Relaxed structures from a DFT study of B at the Σ3 (110) twist grain boundary in bcc W

They can include metastable forms and reference structures, such as a clean host or a free molecule. Learned potentials proposed many of the starting structures, and made any amorphous part.

A periodic cell (1 B and 155 W atoms), relaxed in r2SCAN with the first 24 atoms held:
156
Lattice="7.7624 5.4888 0 -7.7624 5.4888 0 3.8812 0 29.2921" pbc="T T T"
W -5.166 3.671 -0.001
W 2.597 3.671 -0.001
W -2.597 4.562 -0.001
W 5.166 4.562 -0.001
W -5.166 6.416 -0.001
W 2.597 6.415 -0.001
W -2.597 7.307 -0.001
W 5.166 7.307 -0.001
W 2.596 1.818 26.904
W 5.167 3.67 26.904
W 2.596 4.563 26.904
W -2.595 6.415 26.904
W 5.167 6.415 26.904
W 2.596 7.307 26.904
W 5.167 9.159 26.904
W 2.596 10.052 26.904
W 0 2.744 26.976
W 0 5.489 26.976
W 7.762 5.489 26.976
W 0 8.233 26.976
W 3.881 2.744 29.216
W -3.881 5.489 29.216
W 3.881 5.489 29.216
W 3.881 8.233 29.216
W 1.287 1.836 2.21
W 3.877 2.751 2.228
W -1.295 3.666 2.211
W 1.287 4.58 2.211
W -3.885 5.495 2.228
W 3.878 5.495 2.228
W -1.295 6.411 2.211
W 6.467 6.411 2.211
W 1.288 7.324 2.212
W 3.877 8.24 2.228
W -1.294 9.155 2.211
W 1.287 10.069 2.211
W -0.007 2.756 4.449
W -0.006 5.5 4.449
W 7.756 5.501 4.449
W -0.006 8.245 4.449
W 2.579 3.674 4.454
W -2.592 4.583 4.455
W 5.17 4.584 4.456
W -5.184 6.417 4.455
W 2.578 6.418 4.455
W -2.592 7.328 4.455
W 5.17 7.328 4.456
W 2.579 9.162 4.455
W 1.282 1.85 6.696
W 3.871 2.764 6.697
W -1.302 3.675 6.699
W 1.281 4.595 6.697
W -3.891 5.506 6.697
W 3.871 5.507 6.7
W -1.302 6.42 6.699
W 6.46 6.42 6.699
W 1.283 7.338 6.699
W 3.871 8.25 6.699
W -1.302 9.163 6.698
W 1.281 10.082 6.696
W -0.013 2.769 8.944
W 2.573 3.687 8.941
W -2.599 4.593 8.941
W 5.162 4.6 8.94
W -0.012 5.514 8.948
W 7.748 5.511 8.941
W -5.188 6.43 8.934
W 2.569 6.429 8.949
W -2.596 7.342 8.937
W 5.161 7.34 8.944
W -0.012 8.255 8.949
W 2.572 9.171 8.942
W 1.277 1.856 11.168
W 3.872 2.777 11.157
W -1.303 3.694 11.183
W 6.456 3.691 11.185
W 1.273 4.606 11.195
W -3.892 5.52 11.158
W 3.85 5.52 11.187
W -1.303 6.434 11.186
W 6.451 6.435 11.181
W 1.278 7.338 11.206
W 3.852 8.252 11.182
W 1.278 10.093 11.171
W 2.59 0.97 13.37
W 2.593 3.695 13.372
W -2.609 4.598 13.38
W 5.136 4.62 13.396
W 7.751 5.521 13.442
W -2.599 7.345 13.392
W 5.137 7.346 13.382
W -0.029 8.297 13.443
W 2.579 9.198 13.393
W -0.011 2.768 13.455
W -0.004 5.526 13.514
W 2.516 6.461 13.54
W 1.294 0.879 15.746
W 3.881 2.746 15.682
W 1.28 3.689 15.746
W -3.875 5.487 15.681
W 3.886 5.498 15.675
W 3.896 8.231 15.71
W -1.3 4.512 15.762
W 6.494 4.519 15.76
B 0.705 5.924 15.765
W -1.239 7.252 15.766
W 6.494 7.27 15.753
W 1.297 9.107 15.761
W 2.595 1.811 17.949
W 2.599 4.577 17.937
W 2.598 7.291 17.935
W 0.014 2.723 17.972
W -2.581 3.64 17.972
W 5.181 3.633 17.958
W 0.016 5.463 17.959
W 7.769 5.466 17.975
W -2.576 6.385 17.956
W 5.184 6.385 17.962
W 0.036 8.197 17.954
W 2.601 10.044 17.956
W 3.884 2.734 20.186
W 1.301 3.644 20.202
W 6.482 4.548 20.194
W -1.288 4.556 20.205
W -3.876 5.474 20.193
W 3.891 5.466 20.196
W 1.305 6.389 20.192
W 9.065 6.39 20.201
W -1.287 7.299 20.202
W 6.474 7.298 20.199
W 3.883 8.214 20.188
W 1.3 9.134 20.198
W 2.593 1.817 22.443
W 0.007 2.735 22.448
W 5.181 3.65 22.444
W 2.593 4.563 22.444
W 0.006 5.478 22.447
W 7.768 5.478 22.448
W -2.58 6.396 22.44
W 5.182 6.396 22.44
W 2.591 7.305 22.441
W 5.181 9.138 22.444
W 2.594 10.049 22.442
W 0.007 8.222 22.45
W 3.884 2.737 24.672
W 1.293 3.653 24.689
W -1.289 4.568 24.688
W 6.474 4.568 24.688
W -3.879 5.483 24.673
W 3.884 5.483 24.673
W 1.294 6.398 24.689
W 9.055 6.397 24.689
W -1.287 7.311 24.688
W 6.474 7.312 24.69
W 3.884 8.227 24.674
W 1.293 9.141 24.689

A periodic cell (156 W atoms), relaxed in r2SCAN with the first 24 atoms held:
156
Lattice="7.7624 5.4888 0 -7.7624 5.4888 0 3.8812 0 29.2921" pbc="T T T"
W -5.166 3.671 -0.001
W 2.597 3.671 -0.001
W -2.597 4.562 -0.001
W 5.166 4.562 -0.001
W -5.166 6.416 -0.001
W 2.597 6.415 -0.001
W -2.597 7.307 -0.001
W 5.166 7.307 -0.001
W 2.596 1.818 26.904
W 5.167 3.67 26.904
W 2.596 4.563 26.904
W -2.595 6.415 26.904
W 5.167 6.415 26.904
W 2.596 7.307 26.904
W 5.167 9.159 26.904
W 2.596 10.052 26.904
W 0 2.744 26.976
W 0 5.489 26.976
W 7.762 5.489 26.976
W 0 8.233 26.976
W 3.881 2.744 29.216
W -3.881 5.489 29.216
W 3.881 5.489 29.216
W 3.881 8.233 29.216
W 1.29 1.831 2.206
W 3.881 2.746 2.224
W -1.291 3.662 2.206
W 1.29 4.575 2.207
W -3.881 5.49 2.224
W 3.881 5.49 2.224
W -1.291 6.406 2.206
W 6.472 6.406 2.206
W 1.29 7.319 2.206
W 3.881 8.235 2.223
W -1.291 9.15 2.206
W 1.29 10.064 2.206
W 0 2.747 4.441
W 2.586 3.664 4.446
W -2.585 4.574 4.446
W 5.177 4.574 4.446
W 0 5.491 4.441
W 7.762 5.491 4.441
W -5.177 6.409 4.446
W 2.586 6.409 4.446
W -2.585 7.319 4.446
W 5.177 7.319 4.446
W 0 8.236 4.441
W 2.586 9.153 4.446
W 1.292 1.836 6.684
W 3.881 2.748 6.685
W -1.292 3.661 6.685
W 1.292 4.58 6.684
W -3.881 5.493 6.685
W 3.881 5.493 6.685
W -1.292 6.405 6.685
W 6.471 6.405 6.685
W 1.292 7.325 6.684
W 3.881 8.237 6.685
W -1.292 9.15 6.685
W 1.292 10.069 6.684
W 0 2.75 8.929
W 2.585 3.667 8.923
W -2.585 4.577 8.923
W 5.177 4.577 8.923
W 0 5.494 8.929
W 7.762 5.494 8.929
W -5.177 6.411 8.923
W 2.585 6.411 8.923
W -2.585 7.321 8.923
W 5.177 7.321 8.923
W 0 8.238 8.929
W 2.585 9.155 8.923
W 3.881 2.751 11.146
W -3.881 5.495 11.146
W 3.881 5.495 11.146
W 3.881 8.24 11.146
W 1.291 1.834 11.164
W -1.29 3.665 11.163
W 6.472 3.665 11.163
W 1.291 4.579 11.164
W -1.29 6.41 11.163
W 6.472 6.41 11.163
W 1.291 7.323 11.164
W 1.291 10.068 11.164
W 2.597 0.934 13.371
W 0 2.749 13.446
W 2.597 3.678 13.371
W -2.597 4.569 13.371
W 5.165 4.569 13.371
W 0.001 5.493 13.446
W 7.763 5.493 13.446
W 2.597 6.422 13.371
W -2.597 7.314 13.371
W 5.165 7.314 13.371
W 0.001 8.238 13.446
W 2.597 9.167 13.371
W 3.88 2.745 15.685
W -3.882 5.489 15.685
W 3.88 5.489 15.685
W 3.88 8.233 15.685
W 1.284 0.923 15.758
W 1.284 3.668 15.758
W -1.286 4.561 15.758
W 6.476 4.561 15.758
W 1.284 6.412 15.758
W -1.286 7.305 15.758
W 6.477 7.305 15.757
W 1.284 9.157 15.758
W 2.59 1.829 17.968
W -0.001 2.744 17.985
W -2.591 3.658 17.968
W 5.171 3.658 17.968
W 2.59 4.574 17.968
W -0.001 5.488 17.985
W 7.762 5.488 17.985
W -2.591 6.403 17.968
W 5.171 6.403 17.968
W 2.59 7.318 17.968
W -0.001 8.233 17.985
W 2.59 10.063 17.968
W 3.88 2.744 20.204
W 1.294 3.66 20.21
W -1.296 4.571 20.21
W 6.467 4.571 20.21
W -3.882 5.488 20.204
W 3.88 5.488 20.204
W 1.293 6.404 20.21
W 9.056 6.404 20.21
W -1.295 7.316 20.21
W 6.467 7.316 20.21
W 3.88 8.232 20.204
W 1.294 9.149 20.21
W 2.587 1.828 22.452
W 0 2.744 22.457
W 5.175 3.661 22.452
W 2.587 4.572 22.452
W 0 5.488 22.457
W 7.762 5.489 22.457
W -2.587 6.406 22.452
W 5.176 6.405 22.452
W 2.587 7.317 22.452
W 0 8.233 22.457
W 5.175 9.15 22.452
W 2.587 10.061 22.452
W 3.881 2.743 24.677
W 1.29 3.658 24.694
W -1.291 4.574 24.694
W 6.471 4.574 24.694
W -3.882 5.488 24.677
W 3.881 5.488 24.677
W 1.29 6.403 24.694
W 9.052 6.403 24.694
W -1.291 7.318 24.694
W 6.471 7.318 24.694
W 3.881 8.232 24.677
W 1.29 9.147 24.694

A slab (1 B and 156 W atoms), relaxed in r2SCAN with the first 24 atoms held:
157
Lattice="7.7624 5.4888 0 -7.7624 5.4888 0 0 0 39.82" pbc="T T F"
W -2.598 3.663 17.594
W 5.164 3.663 17.594
W -5.17 4.555 17.593
W 2.593 4.555 17.593
W -2.598 6.408 17.594
W 5.164 6.408 17.594
W -5.17 7.3 17.593
W 2.593 7.3 17.593
W -0.002 2.742 17.668
W -0.002 5.487 17.668
W 7.76 5.487 17.668
W -0.002 8.232 17.668
W -3.881 2.756 19.908
W 3.881 2.756 19.908
W -3.881 5.501 19.908
W 3.881 5.501 19.908
W -1.286 0.94 19.982
W 1.285 1.84 19.981
W -1.286 3.684 19.982
W -6.478 4.585 19.981
W 1.285 4.584 19.981
W -1.286 6.429 19.982
W 1.285 7.329 19.981
W -1.286 9.174 19.982
B -5.177 7.312 5.252
W 1.329 3.595 6.39
W -3.924 5.542 6.389
W -1.32 1.843 6.494
W -3.888 2.773 6.477
W 3.956 2.8 6.494
W -1.297 4.567 6.469
W 3.87 5.518 6.492
W -6.55 6.338 6.494
W 1.295 6.365 6.477
W -1.276 7.292 6.494
W 1.299 9.109 6.492
W -1.297 10.056 6.536
W -0.005 2.735 8.635
W -2.6 3.673 8.633
W -5.183 4.572 8.641
W 2.589 4.564 8.64
W 0.006 5.463 8.634
W -2.589 6.401 8.635
W 5.162 6.415 8.655
W -5.179 7.313 8.662
W 2.584 7.312 8.651
W 0.007 8.21 8.656
W -2.569 9.159 8.69
W -0.025 10.955 8.69
W -1.299 1.833 10.898
W 1.29 3.651 10.896
W -1.296 4.57 10.893
W -3.885 5.484 10.896
W 3.874 5.484 10.903
W -6.473 6.397 10.902
W 1.29 6.394 10.896
W -1.294 7.306 10.898
W -3.886 8.226 10.902
W 3.878 8.229 10.897
W 1.293 9.139 10.903
W -1.296 10.058 10.904
W -0.003 2.74 13.144
W -2.589 3.656 13.138
W -5.178 4.565 13.139
W 2.58 4.565 13.139
W -0.004 5.483 13.143
W -2.59 6.399 13.138
W 5.174 6.399 13.14
W -5.18 7.31 13.142
W 2.582 7.309 13.14
W -0.004 8.228 13.146
W -2.591 9.143 13.143
W -0.001 10.974 13.149
W -1.295 1.824 15.384
W 1.287 3.653 15.383
W -1.294 4.568 15.383
W -3.884 5.483 15.367
W 3.878 5.483 15.37
W -6.475 6.397 15.384
W 1.288 6.398 15.384
W -1.293 7.312 15.384
W -3.884 8.227 15.368
W 3.878 8.227 15.368
W 1.287 9.141 15.385
W -1.294 10.057 15.387
W -0.001 0.018 22.207
W -2.592 1.845 22.192
W -0.002 2.762 22.207
W -5.173 3.677 22.192
W 2.589 3.676 22.192
W -2.592 4.589 22.192
W 5.171 4.589 22.192
W -0.001 5.506 22.208
W -5.173 6.421 22.192
W 2.589 6.421 22.192
W -2.592 7.334 22.192
W -0.001 8.251 22.207
W -1.296 0.933 24.432
W 1.294 1.844 24.432
W -3.882 2.761 24.425
W 3.88 2.761 24.425
W -1.296 3.678 24.431
W -6.469 4.589 24.432
W 1.294 4.589 24.431
W -3.882 5.506 24.425
W 3.88 5.506 24.425
W -1.296 6.422 24.431
W 1.294 7.333 24.432
W -1.296 9.167 24.431
W -0.002 0.017 26.672
W -2.59 1.847 26.671
W -0.002 2.761 26.672
W -5.175 3.675 26.671
W 2.587 3.675 26.671
W -2.59 4.592 26.671
W 5.172 4.592 26.671
W -0.001 5.506 26.672
W -5.175 6.419 26.671
W 2.587 6.419 26.671
W -2.59 7.336 26.671
W -0.002 8.25 26.672
W -1.295 0.932 28.911
W 1.292 1.847 28.911
W -3.883 2.761 28.91
W 3.88 2.761 28.91
W -1.295 3.676 28.911
W -6.47 4.591 28.911
W 1.292 4.591 28.911
W -3.883 5.506 28.91
W 3.88 5.506 28.91
W -1.295 6.42 28.911
W 1.292 7.335 28.911
W -1.295 9.165 28.911
W -0.002 0.017 31.16
W -2.589 1.846 31.159
W -0.002 2.761 31.16
W -5.176 3.676 31.159
W 2.586 3.676 31.159
W -2.589 4.591 31.159
W 5.173 4.591 31.159
W -0.002 5.506 31.16
W -5.176 6.421 31.159
W 2.586 6.421 31.159
W -2.589 7.335 31.159
W -0.002 8.25 31.16
W -1.296 0.932 33.32
W 1.292 1.846 33.32
W -3.883 2.762 33.321
W 3.88 2.761 33.321
W -1.296 3.677 33.32
W -6.47 4.59 33.32
W 1.292 4.59 33.32
W -3.883 5.506 33.321
W 3.88 5.506 33.321
W -1.296 6.421 33.32
W 1.293 7.335 33.32
W -1.296 9.165 33.32

A slab (156 W atoms), relaxed in r2SCAN with the first 24 atoms held:
156
Lattice="7.7624 5.4888 0 -7.7624 5.4888 0 0 0 39.82" pbc="T T F"
W -2.598 3.663 17.594
W 5.164 3.663 17.594
W -5.17 4.555 17.593
W 2.593 4.555 17.593
W -2.598 6.408 17.594
W 5.164 6.408 17.594
W -5.17 7.3 17.593
W 2.593 7.3 17.593
W -0.002 2.742 17.668
W -0.002 5.487 17.668
W 7.76 5.487 17.668
W -0.002 8.232 17.668
W -3.881 2.756 19.908
W 3.881 2.756 19.908
W -3.881 5.501 19.908
W 3.881 5.501 19.908
W -1.286 0.94 19.982
W 1.285 1.84 19.981
W -1.286 3.684 19.982
W -6.478 4.585 19.981
W 1.285 4.584 19.981
W -1.286 6.429 19.982
W 1.285 7.329 19.981
W -1.286 9.174 19.982
W -1.297 1.821 6.49
W 1.29 3.654 6.49
W -1.297 4.566 6.49
W -3.883 5.482 6.489
W 3.879 5.483 6.49
W -6.471 6.398 6.49
W 1.291 6.398 6.49
W -1.297 7.311 6.49
W -3.884 8.227 6.489
W 3.879 8.227 6.49
W 1.291 9.142 6.49
W -1.297 10.055 6.49
W -0.003 2.738 8.649
W -2.59 3.653 8.649
W -5.178 4.567 8.649
W 2.585 4.568 8.649
W -0.003 5.482 8.649
W -2.59 6.397 8.649
W 5.172 6.397 8.649
W -5.178 7.312 8.648
W 2.585 7.312 8.649
W -0.003 8.227 8.649
W -2.59 9.141 8.648
W -0.002 10.971 8.649
W -1.295 1.825 10.9
W 1.29 3.651 10.899
W -1.295 4.569 10.9
W -3.884 5.482 10.9
W 3.878 5.482 10.9
W -6.472 6.396 10.899
W 1.29 6.396 10.899
W -1.296 7.314 10.9
W -3.884 8.227 10.9
W 3.878 8.227 10.9
W 1.29 9.14 10.899
W -1.295 10.058 10.899
W -0.003 2.738 13.146
W -2.589 3.656 13.14
W -5.179 4.565 13.14
W 2.583 4.565 13.14
W -0.003 5.483 13.146
W -2.589 6.4 13.14
W 5.174 6.4 13.14
W -5.179 7.309 13.14
W 2.583 7.309 13.14
W -0.003 8.227 13.146
W -2.588 9.144 13.14
W -0.003 10.971 13.146
W -1.293 1.823 15.384
W 1.287 3.653 15.384
W -1.293 4.568 15.384
W -3.884 5.482 15.368
W 3.878 5.482 15.368
W -6.475 6.398 15.384
W 1.287 6.398 15.384
W -1.293 7.312 15.384
W -3.884 8.226 15.368
W 3.878 8.226 15.368
W 1.287 9.142 15.384
W -1.293 10.057 15.384
W -0.001 0.017 22.208
W -2.591 1.844 22.192
W -0.001 2.761 22.208
W -5.173 3.676 22.192
W 2.59 3.676 22.192
W -2.591 4.589 22.192
W 5.171 4.589 22.192
W -0.001 5.506 22.208
W -5.173 6.421 22.192
W 2.59 6.421 22.192
W -2.591 7.333 22.192
W -0.001 8.25 22.208
W -1.296 0.933 24.432
W 1.295 1.844 24.432
W -3.882 2.76 24.425
W 3.881 2.761 24.425
W -1.296 3.677 24.432
W -6.468 4.588 24.432
W 1.295 4.588 24.432
W -3.882 5.505 24.425
W 3.881 5.505 24.425
W -1.295 6.422 24.432
W 1.295 7.333 24.432
W -1.295 9.166 24.432
W 0 0.016 26.673
W -2.589 1.847 26.672
W 0 2.76 26.673
W -5.174 3.674 26.672
W 2.588 3.674 26.672
W -2.589 4.591 26.672
W 5.174 4.591 26.672
W 0 5.505 26.673
W -5.174 6.419 26.672
W 2.588 6.419 26.672
W -2.589 7.335 26.672
W 0 8.249 26.673
W -1.294 0.931 28.912
W 1.294 1.846 28.912
W -3.881 2.76 28.911
W 3.881 2.76 28.911
W -1.294 3.675 28.912
W -6.468 4.59 28.912
W 1.294 4.59 28.912
W -3.881 5.505 28.911
W 3.881 5.505 28.911
W -1.294 6.42 28.912
W 1.294 7.334 28.912
W -1.294 9.164 28.912
W 0 0.016 31.161
W -2.587 1.845 31.16
W 0 2.76 31.161
W -5.174 3.675 31.16
W 2.588 3.675 31.16
W -2.587 4.59 31.16
W 5.175 4.59 31.16
W 0 5.505 31.161
W -5.174 6.42 31.16
W 2.588 6.42 31.16
W -2.587 7.334 31.16
W 0 8.249 31.161
W -1.293 0.931 33.321
W 1.295 1.845 33.321
W -3.881 2.76 33.322
W 3.882 2.76 33.322
W -1.293 3.675 33.321
W -6.468 4.589 33.321
W 1.295 4.589 33.321
W -3.881 5.505 33.322
W 3.882 5.505 33.322
W -1.293 6.42 33.321
W 1.295 7.333 33.321
W -1.293 9.164 33.321
